At the r2SCAN meta-GGA level, Y2Zn2Ga3 (Cmcm) shows an unscreened intraband plasma energy of 3.15 eV, a lowest principal unscreened plasma frequency of 2.36 eV, an energy of the lowest-lying plasmon of 13.96 eV, a solar absorptance at zero transmittance of 44 %, a visible light transmittance of a 10 nm film of 16 % and a bandwidth of hyperbolic dispersion of 0.00 eV.
At the r2SCAN+rVV10 level, Ba2GaBiP (P2_1/m) shows an unscreened intraband plasma energy of 2.52 eV, a lowest principal unscreened plasma frequency of 0.75 eV, an energy of the lowest-lying plasmon of 10.71 eV, a solar absorptance at zero transmittance of 65 %, a visible light transmittance of a 10 nm film of 49 % and a bandwidth of hyperbolic dispersion of 0.47 eV.
According to r2SCAN meta-GGA, Ni3Cu3Zn2B (P-62m) has an unscreened intraband plasma energy of 5.27 eV, a lowest principal unscreened plasma frequency of 4.93 eV, an energy of the lowest-lying plasmon of 13.83 eV, a solar absorptance at zero transmittance of 39 %, a visible light transmittance of a 10 nm film of 19 % and a bandwidth of hyperbolic dispersion of 0.00 eV.
At the r2SCAN meta-GGA level, V2RhGa (I4/mmm) shows an unscreened intraband plasma energy of 3.01 eV, a lowest principal unscreened plasma frequency of 1.50 eV, an energy of the lowest-lying plasmon of 17.20 eV, a solar absorptance at zero transmittance of 39 %, a visible light transmittance of a 10 nm film of 14 % and a bandwidth of hyperbolic dispersion of 0.00 eV.
According to r2SCAN meta-GGA, CaMgNi3B (P6/mmm) has an unscreened intraband plasma energy of 3.97 eV, a lowest principal unscreened plasma frequency of 3.21 eV, an energy of the lowest-lying plasmon of 12.66 eV, a localized surface plasmon resonance quality factor −ε1/ε2 at 633 nm of 0.23, a solar absorptance at zero transmittance of 41 % and a visible light transmittance of a 10 nm film of 29 %.
At the r2SCAN meta-GGA level, Ba2RhAu (P2_1/m) shows an unscreened intraband plasma energy of 1.61 eV, a lowest principal unscreened plasma frequency of 1.23 eV, an energy of the lowest-lying plasmon of 7.95 eV, a solar absorptance at zero transmittance of 49 %, a visible light transmittance of a 10 nm film of 27 % and a bandwidth of hyperbolic dispersion of 0.00 eV.
According to r2SCAN meta-GGA, Ca2PdGe3 (P6/mmm) has an unscreened intraband plasma energy of 3.37 eV, a lowest principal unscreened plasma frequency of 2.98 eV, an energy of the lowest-lying plasmon of 1.34 eV, a width of the transparency window above the plasmon of 0.00 eV, a solar absorptance at zero transmittance of 54 % and a visible light transmittance of a 10 nm film of 26 %.
At the r2SCAN meta-GGA level, Ag2ZnGa8 (C2/m) shows an unscreened intraband plasma energy of 5.85 eV, a lowest principal unscreened plasma frequency of 5.14 eV, an energy of the lowest-lying plasmon of 13.03 eV, a localized surface plasmon resonance quality factor −ε1/ε2 at 633 nm of 0.65, a solar absorptance at zero transmittance of 24 % and a visible light transmittance of a 10 nm film of 13 %.
According to r2SCAN+rVV10, Sr2GaSbAs (P2_1/m) has an unscreened intraband plasma energy of 2.23 eV, a lowest principal unscreened plasma frequency of 0.69 eV, an energy of the lowest-lying plasmon of 12.23 eV, a solar absorptance at zero transmittance of 66 %, a visible light transmittance of a 10 nm film of 50 % and a bandwidth of hyperbolic dispersion of 0.34 eV.
According to r2SCAN meta-GGA, Mg2Pd4Ga3 (C2/m) has an unscreened intraband plasma energy of 5.99 eV, a lowest principal unscreened plasma frequency of 5.10 eV, an energy of the lowest-lying plasmon of 14.15 eV, a localized surface plasmon resonance quality factor −ε1/ε2 at 633 nm of 0.96, a solar absorptance at zero transmittance of 31 % and a visible light transmittance of a 10 nm film of 41 %.
According to r2SCAN meta-GGA, MgRh2CuB (P4/mmm) has an unscreened intraband plasma energy of 2.39 eV, an energy of the lowest-lying plasmon of 15.84 eV, a localized surface plasmon resonance quality factor −ε1/ε2 at 633 nm of 0.03, a solar absorptance at zero transmittance of 42 %, a visible light transmittance of a 10 nm film of 28 % and a bandwidth of hyperbolic dispersion of 0.00 eV.
At the r2SCAN meta-GGA level, Sr3Au6Sn2Si (P-3m1) shows an unscreened intraband plasma energy of 3.83 eV, a lowest principal unscreened plasma frequency of 3.62 eV, an energy of the lowest-lying plasmon of 11.20 eV, a localized surface plasmon resonance quality factor −ε1/ε2 at 633 nm of 0.14, a solar absorptance at zero transmittance of 44 % and a visible light transmittance of a 10 nm film of 30 %.
According to r2SCAN meta-GGA, YMg3Pd12 (P4/mmm) has an unscreened intraband plasma energy of 4.37 eV, a lowest principal unscreened plasma frequency of 3.89 eV, a localized surface plasmon resonance quality factor −ε1/ε2 at 633 nm of 0.05, a solar absorptance at zero transmittance of 38 %, a visible light transmittance of a 10 nm film of 25 % and a bandwidth of hyperbolic dispersion of 0.00 eV.
At the r2SCAN meta-GGA level, ScPt2Au (I-4m2) shows an unscreened intraband plasma energy of 3.93 eV, a lowest principal unscreened plasma frequency of 3.17 eV, an energy of the lowest-lying plasmon of 10.74 eV, a solar absorptance at zero transmittance of 47 %, a visible light transmittance of a 10 nm film of 17 % and a bandwidth of hyperbolic dispersion of 0.00 eV.
According to r2SCAN meta-GGA, Y2NbIr4Si3 (P-4m2) has an unscreened intraband plasma energy of 2.47 eV, a lowest principal unscreened plasma frequency of 1.72 eV, an energy of the lowest-lying plasmon of 18.88 eV, a solar absorptance at zero transmittance of 52 %, a visible light transmittance of a 10 nm film of 29 % and a bandwidth of hyperbolic dispersion of 0.00 eV.
According to r2SCAN meta-GGA, cadmium oxide (Pm-3m) has an unscreened intraband plasma energy of 1.10 eV, an energy of the lowest-lying plasmon of 8.12 eV, a solar absorptance at zero transmittance of 77 %, a visible light transmittance of a 10 nm film of 66 % and an absorptive part ε2 of the interband dielectric function averaged from 800 to 2500 nm of 1.2.